Ni9Sn2Te2 in I4mm by DFT (r2SCAN) -> average volume per atom 14.3 Å³ per atom